Computed values

hafnium titanium molybdenum nitride (HfTiMo2N4) [P2/m] by r2SCAN => heat of formation -1.06 eV per atom
intermetallic PdIn2 [Fm-3m] by LDA => heat of formation -0.44 eV per atom
In3P2As [Pmn21] by PET-OMAD-S (machine-learned potential) => heat of formation -0.20 eV per atom
Ga2Al2As3P [Fmm2] by PET-MAD-S 1.6 (machine-learned potential) => heat of formation -0.55 eV per atom
niobium molybdenum aluminum carbide (NbMo2AlC2) [P63/mmc] by r2SCAN => heat of formation -0.37 eV per atom
K2BaMnBr6 [P-3m1] by HSE06 => heat of formation -1.87 eV per atom
Fe2SnGe [Fm-3m] by PBEsol => heat of formation 0.11 eV per atom
intermetallic HfAu5 [P-62m] by PBEsol => heat of formation -0.33 eV per atom
intermetallic RhIn2 [Fm-3m] by HSE06 => heat of formation -0.45 eV per atom
AgCu2SbTe4 [I-42m] by r2SCAN => heat of formation -0.08 eV per atom
Ge3S3Se2Te [P3m1] by LDA (remark: doubtful: it includes the strain energy of another functional's geometry) => heat of formation -0.19 eV per atom
NaMgSb [P4/nmm] by LDA => heat of formation -0.53 eV per atom
intermetallic HfAg5 [P4/mmm] by r2SCAN+SOC => heat of formation 0.05 eV per atom
PtGe2 (platinum digermanide) [Fm-3m] by RPA@PBEsol (remark: doubtful: it includes the strain energy of another functional's geometry) => heat of formation -0.26 eV per atom
hafnium zirconium titanium phosphide (HfZrTi2P2) [I4mm] by r2SCAN => heat of formation -1.25 eV per atom
Cs3BrCl2 [Cmcm] by r2SCAN => heat of formation -2.18 eV per atom
SrW2O6 [C2/m] by LDA (remark: doubtful: it includes the strain energy of another functional's geometry) => heat of formation -2.72 eV per atom
Sn2GeSi [Pmm2] by AM05 => heat of formation 0.12 eV per atom
KTlPbI4 [Cm] by PBEsol => heat of formation -1.02 eV per atom
Sr4In6O12Te [I-43m] by r2SCAN+D3(BJ)-ATM (remark: doubtful: it includes the strain energy of another functional's geometry) => heat of formation -2.02 eV per atom
In7AlP8 [F-43m] by r2SCAN => heat of formation -0.41 eV per atom
magnesium indium chloride (MgIn2Cl4) [C2/m] by r2SCAN => heat of formation -1.48 eV per atom
Li2NaInI4 [P2/m] by LDA (remark: doubtful: it includes the strain energy of another functional's geometry) => heat of formation -1.25 eV per atom
CaTlInBr3Cl [Cm] by optPBE-vdW => heat of formation -1.64 eV per atom